DFT results

baddeleyite-type hafnia, pair made of the O self-interstitial and a Ti-for-Hf substitution (O_i–Ti_Hf), charge -1, spin 1/2, about C1 symmetry, nucleus: Hf with 7 O at 2.05 to 2.25 Å, 3.16 Å from the atom with the most spin by r2SCAN on HSE06 geometries (remark: this charge is never the stable one) => Voronoi spin population of the atom -0.006 electrons
h-boron nitride in #194, Al-for-B substitution (Al_B), at the measured lattice, charge -1, spin 1/2, about Cs symmetry, nucleus: N with 3 B at 1.44 to 1.50 Å, 1.5 Å from the atom with the most spin by hybrid DFT (HSE06) (remark: this charge is never the stable one) => isotropic hyperfine parameter A_iso of ¹⁴N 25.8 MHz, ¹⁴N anisotropic hyperfine constant b (A∥ = a + 2b) 4.01 MHz, ¹⁴N quadrupole coupling constant e²qQ/h 0.78 MHz, quadrupolar asymmetry parameter ηQ 0.79, Voronoi spin population of the atom 0.083 electrons, net s-electron spin within the atom's projector augmented-wave sphere 0.009 electrons
Si3N4/GaN system (polar GaN orientations), Si atom (bonded to 4 N at 1.69 to 1.81 Å; 1.7 Å from the defect's centre; 3.0 Å into the amorphous Si3N4 from the interface at the N face (000-1) of GaN) at an N vacancy (charge +3; 4.0 Å into the amorphous Si3N4 from the interface at the N face (000-1) of GaN) in a stack by r2SCAN ΔSCF on HSE06 geometries (remark: atoms' shifts narrowly missed their lab check; one small model of the interface; the frozen core made Si's shifts 12% too large in test molecules) => ΔBE (Si 2p, same atom, with defect minus without) 2.06 eV
Cu3Sn(010) surface in #59, D0ₐ structure (b < c < a), 17.1 Å thick slab, relaxed 1×1 surface cell, cleaved across a 2.14 Å interplanar spacing, both faces Cu+Sn terminated, the Cu atom 2.39 Å beneath the top atom by DFT (r2SCAN) => vertical shift from the bulk lattice site (positive towards the vacuum) 0.02 Å, in-plane shift Δr∥ from the bulk lattice site 0.09 Å, Bader effective charge Q -0.08 e, nearest-neighbour Cu-Cu distance 2.559 Å
amorphous indium-zinc oxide (1:2 In:Zn), Zn atom (neighbours O at 1.94, 1.95 and 1.96 Å; H at 1.78 Å; nearest metal Zn at 3.12 Å; 1.78 Å from the defect) at an O vacancy with two H 4.1 and 4.2 Å away (charge 0; as two H on metals; the missing O was bonded to 4 In; the metals nearest to the vacant site are In at 2.3 Å, In at 2.6 Å, In at 2.6 Å, In at 2.8 Å and Zn at 3.0 Å) by LAK ΔSCF on r2SCAN geometries (remark: not checked against measurements; a learned potential made the glass) => Zn 2p core-level binding energy shift relative to the Zn average in the defect-free film 0.05 eV
silicon, pair made of an interstitial Co atom and a substitutional Sn impurity (Co_i–Sn_Si), charge +1, spin 1, about C2v symmetry, nucleus: Si with 3 Si at 2.34 to 2.37 Å, 1 Co at 2.49 Å and 1 Sn at 2.57 Å, 2.49 Å from the atom with the most spin, mean of 2 alike by r2SCAN on HSE06 geometries => Voronoi spin population of the atom 0.049 electrons
wurtzite AlN in P63mc, Ga on Al's site next to Zn on Al's site, charge -1, atom: Ga with 4 N at 1.91 to 1.96 Å, part of the defect by HSE06 ΔSCF on r2SCAN geometries (remark: such values missed their lab check, which had only other elements) => Ga 2p binding energy minus that of gallium substituting for aluminum in charge state 0 -0.61 eV
distorted, bare (100) slab of cubic TaN, surface N atom (bonded to 5 Ta, and to W of the adsorbate; 0.6 Å below the adsorbate-free surface's top heavy atom) beside intact adsorbed WCl5, coverage 0.65 × 10¹⁴ cm⁻² by r2SCAN+rVV10 (remark: the thin slab distorts; the surface is metastable, as it has a lower form) => shortest N-Ta bond distance 2.23 Å, distance from N to its farthest bonded Ta neighbor 2.28 Å, substrate–adsorbate bond distance d(N–W) 2.18 Å
α-cristobalite SiO2(101) with 4.9 Si-CH3 per 100 Å², etch step (*O)3Si(CH3) + HF(g) + HF(g) → (*O)2SiF(CH3) + *OH + HF(g) (HF breaking the Si-O back bond, with a second HF as the proton's relay), 1.63 nm² supercell by HSE06-D3(BJ)//r2SCAN+rVV10 (remark: r2SCAN+rVV10 missed its lab check on barriers; a higher saddle may lie on the way; the saddle covers only a later part of the step) => Ea (from the adsorbed state) 1.41 eV, transition-state energy relative to the separated reactants 0.55 eV
amorphous mixed oxide of indium, gallium and zinc in the atomic proportions 1:4:1, O atom (bonded to 2 Ga and 1 Zn at 1.86 to 1.91 Å), pristine structure from quench run 7 by HSE06 on r2SCAN geometries (remark: such values missed their lab check; a learned potential made the glass) => C_Q(¹⁷O) 5.96 MHz
H-decorated O vacancy near the interface of amorphous La2O3 on amorphous SiO2, 0.5 Å into the a-La2O3 from interface 1 by HISS (remark: one site in one model; not checked against measurements) => binding energy of H relative to a free H atom (positive if bound), charge state +1 before and after binding 3.96 eV, H binding energy with EF at midgap of a-La2O3 (free-atom reference, positive = bound) 3.92 eV
clean W(110), C atom (in C4H10O2P; bonded to 3 H and C) of reacted BuPO3H2 (split into C4H10O2P (on W) and OH (on W)), coverage 0.67 × 10¹⁴ cm⁻² by r2SCAN on r2SCAN+rVV10 geometries (remark: other products may be lower) => net Bader charge of the carbon atom in the ground state 0.00 e, Bader charge on C in the core-hole state, including the charge of the hole -1.13 e, Bader electrons gained by the adsorbate upon core-hole creation (overestimates the charge transfer) 0.34
gallium(III) arsenide, pair made of a Ga antisite on the As site and a Ga antisite on the As site (Ga_As–Ga_As), charge 0, spin 1, about Cs symmetry, nucleus: Ga with 4 As at 2.45 to 2.47 Å, 6.13 Å from the atom with the most spin by hybrid DFT (HSE06) (remark: the ground state is unsure) => Voronoi spin population of the atom 0.039 electrons, net s-electron spin within the atom's projector augmented-wave sphere 0.004 electrons, local p-channel spin population (PAW-sphere projection) 0.027 electrons, Nd↑ − Nd↓ in the atom's PAW sphere 0.007 electrons
an O vacancy with added F near the interface of SiO2 on the polar faces of GaN, 1.2 Å into the amorphous SiO2 from interface 1, the Ga face, (0001), of GaN against SiO2 by hybrid DFT (HSE06) (remark: one site in one model; a metastable level; this method missed its lab check) => +1/0 trap level above the GaN valence band edge 3.10 eV
excess nitrogen atom in a-Al60Ti40, in one cell, at the highest saddle of the easiest endless path, with nearby atoms Al 1.83, Ti 1.94, Ti 2.01, Ti 2.14, Ti 2.17 Å away, without zero-point energy by RPBE on rescaled r2SCAN geometries (remark: not checked against measurements; for H in metallic glasses such barriers are mostly above the measured ones; a learned potential made the glass) => per-atom activation energy of the permeation coefficient with N2 gas as the reference state -0.50 eV, Ea for diffusion 1.81 eV
gallium(III) nitride, pair made of a Zn-for-Ga substitution and a Mg-for-Ga substitution (Zn_Ga–Mg_Ga), charge 0, spin 1, about Cs symmetry, nucleus: Ga with 4 N at 1.93 to 1.95 Å, 3.76 Å from the atom with the most spin, mean of 2 alike by DD-PBE0 on HSE06 geometries (remark: probably depends on the cell's size; the isotropic part lacks core polarization) => isotropic hyperfine parameter a(⁶⁹Ga) -25.4 MHz, axial hyperfine coupling constant b of ⁶⁹Ga (with A∥ = a + 2b) 0.86 MHz
amorphous Al2O3 film on amorphous InGaZnO4, Ga atom (bonded to 3 O at 1.79 to 1.83 Å and 1 F at 1.91 Å; bonded to the added F; 0.4 Å into the amorphous InGaZnO4 from the interface) at an O vacancy with added F (charge +1; 0.9 Å into the amorphous Al2O3 from the interface) in a stack by r2SCAN ΔSCF on HSE06 geometries (remark: atoms' shifts narrowly missed their lab check; one small model of the interface; includes a wider rearrangement of the stack; atoms move off their sites) => gallium 2p binding energy minus its average over the interior of the amorphous InGaZnO4 lacking the defect 0.37 eV
the reaction HCOOH* → HCO* + OH* on Mo(110) precovered with 5.3 I per nm², 1.12 nm² cell by harmonic transition-state theory on rev-vdW-DF2 (remark: this method missed its lab check on clean surfaces' barriers; the layer rearranges into a higher form than its reference, and a lower one may exist) => lg(k_fwd/s⁻¹) at 200 °C 10.7, lg(k_fwd/s⁻¹) at 300 °C 11.1, lg(k_fwd/s⁻¹) at 400 °C 11.5, common logarithm of the rate constant of the back reaction in s⁻¹ per site, at 300 °C and unit coverages -0.4
an extra Cl atom in amorphous Ru70Ta30, mean over cells, without zero-point energy by DFT (r2SCAN) (remark: not checked against measurements; a most stable site has a host atom moved to another place, and a lower one may have been missed; a learned potential made the glass) => solution energy Es per dissolved atom at the energetically preferred site, from Cl2 gas 0.94 eV
H3O⁺-mediated hydrolysis of the Si–O bond of SiH3-OH in water, plus 3 explicit H2O, etchant conc. 1 M, proceeding associatively by PBE0-D3(BJ)/SMD//B3LYP-D4 (remark: this method missed its lab check; the change with temperature is unreliable; probably too high, as the hydronium must stay beside the bond) => lg(k/s⁻¹) per bond from Eyring theory at 80 °C and c(etchant) = 1 mol/L 4.8, lg(k/s⁻¹) per bond from Eyring theory at 160 °C and c(etchant) = 1 mol/L 4.9
amorphous indium-zinc oxide (2:1 In:Zn), O atom (bonded to 3 In and 1 Zn at 1.94 to 2.30 Å), pristine structure from quench run 3 by HSE06 on r2SCAN geometries (remark: such values missed their lab check; a learned potential made the glass; the sign means little, as η is near 1) => C_Q(¹⁷O) -2.41 MHz
(Mg, Sn)-codoped GaN in the rocksalt structure (8.33% and 8.33% of cation sites, respectively), fully relaxed, single Ga40Mg4Sn4N48 SQS by r2SCAN+rVV10 => average effective coordination number of Ga 5.9, average bond length lav of Ga 2.113 Å, average effective coordination number of Sn 6.0, average bond length lav of Sn 2.153 Å, average effective coordination number of Mg 5.9, average bond length lav of Mg 2.195 Å
O vacancy in the near-interface region of amorphous SiO2 on a single MoS2 layer, at a depth of 6.1 Å in amorphous SiO2 from interface 1, 2-fold coordinated by Si by HISS (remark: one site in one model; a metastable level in HSE06; the same calculation in HSE06 missed its lab check) => thermodynamic charge transition level ε(+2/+1) relative to the valence band maximum of monolayer MoS2 0.76 eV, thermodynamic charge transition level ε(+1/0) relative to the valence band maximum of monolayer MoS2 0.19 eV
chlorinated rutile TiO2(110), with 2.6 terminal Cl and 2.6 bridging Cl per nm², C atom (bonded to 2 H, C and S) of intact adsorbed EtSH, coverage 0.87 × 10¹⁴ cm⁻² by r2SCAN ΔSCF on r2SCAN+rVV10 geometries (remark: not checked against measurements) => C 1s core-level shift vs. C bonded to 2 H, C and S in gas-phase EtSH -0.32 eV, initial-state part of the C 1s shift (relative to C bonded to 2 H, C and S in gaseous EtSH) 1.42 eV, final-state (screening) part of the C 1s shift (relative to C bonded to 2 H, C and S in gaseous EtSH) -1.74 eV
clean Ta(110), surface Ta atom (bonded to H and 10 Ta; level with the adsorbate-free surface's top heavy atom; one of 2 alike) beside the adsorbed product of the step OMe* → H2C=O* + H* (earlier: OMe is adsorbed alone), coverage 0.81 × 10¹⁴ cm⁻² by r2SCAN ΔSCF on r2SCAN+rVV10 geometries (remark: the product may have lower forms) => Ta 4f7/2 binding energy (referenced to the Fermi level, calibrated to one measured line) 22.01 eV, Ta 4f7/2 chemical shift referenced to the substrate's own Ta 4f7/2 line 0.45 eV, Ta 4f7/2 core-level shift excluding final-state screening, relative to the same line of the substrate 0.55 eV, screening component of the substrate-referenced tantalum 4f7/2 binding-energy shift -0.10 eV
ruthenium(IV) oxide in #136, one S atom captured by the Ru monovacancy, S coordination: 3 O, incl. E_f(V_Ru) vs. elemental Ru, S source: S2 gas by r2SCAN+rVV10 on rescaled r2SCAN geometries (remark: not checked against measurements; run without spin, though r2SCAN would give the crystal moments) => E_sol (no ZPE) 1.95 eV, impurity solution energy after r2SCAN zero-point correction 2.02 eV
gallium(III) phosphide in #216, interstitial copper atom at a (110)-oriented antiphase boundary, after lateral slip from the ideal stacking, q = +1, E − E_bulk, with E_bulk at its most stable bulk site by PBEsol on rescaled r2SCAN geometries (VASP) (remark: not checked against measurements) => segregation energy at a site with 3 phosphorus and 3 gallium neighbours, 1.6 Å from the fault centre 0.029 eV
InGaZnO4 (R3m) with La on 11.1% of the Zn sites (1.4×10²¹ cm⁻³), crystal with Ga and Zn in separate layers, periodic array of neutral dopants, at the undoped r2SCAN lattice, no spin-orbit coupling by TASK on r2SCAN geometries (remark: the same calculation in HSE06 missed its lab check) => Fermi level position above the VBM 4.080 eV, optical band gap widening 1.424 eV, electron conductivity effective mass 0.479 m0, ωp (unscreened) 1.98 eV
the gas-phase reaction Si(CH3)3(OCH3) + SiCl(OSiH3)3 → SiCl(CH3)3 + Si(OCH3)(OSiH3)3, second reactant: a molecular model of a chloride; surface modeled: silica by PW6B95-D3(BJ)//ωB97X-D3(BJ) (remark: not checked against measurements; part of the path wasn't followed, so the barrier may be higher; a lower saddle may exist) => singlet TS enthalpy relative to isolated reactants (T = 298 K) 93.1 kJ/mol
RhCl(PF3)2(ads) → Rh(PF3)2(ads) + Cl(ads) on Rh(211) at a CH3 precoverage of 7.9 nm⁻², 1.78 nm² surface supercell by rev-vdW-DF2 (remark: this method missed its lab check on clean surfaces' barriers; the barrier may be too high, as the path starts above the reactants' lowest state; the saddle has no imaginary mode on a rigid slab; the layer rearranges into a higher form than its reference, and a lower one may exist; the search may have missed a lower arrangement of the layer) => transition-state energy referenced to the vapour-phase reactant -0.34 eV
monoclinic ZrO2 in P21/c, Y on Zr's site next to interstitial H, charge +1, spin 1/2, about C1 symmetry, nucleus: O with 2 Zr at 2.03 to 2.10 Å and 1 Y at 2.16 Å, 2.74 Å from the atom with the most spin by r2SCAN on HSE06 geometries (remark: a lower, rearranged state exists; in a test radical the isotropic part was over 25% off the all-electron value) => a_iso(¹⁷O) -3.04 MHz, anisotropic ¹⁷O hyperfine coupling constant b (A∥ = a + 2b) -2.95 MHz
Si–Ge bond cleavage in Si(GeH3)2(OH)-GeH3 (a cluster model of SiGe) by HF together with H3O⁺ in aqueous solution, 3 additional explicit water molecules, 1 M preassociated etchant, associative pathway by r2SCAN-D4/SMD//B3LYP-D4 (remark: this method missed its lab check; the change with temperature is unreliable; ωB97M-V's barriers for Ge and SiGe are far above those from measured etch rates) => common logarithm of the transition-state theory (TST) rate per bond per second with 1 molar pre-associated etchant at 80 °C -5.0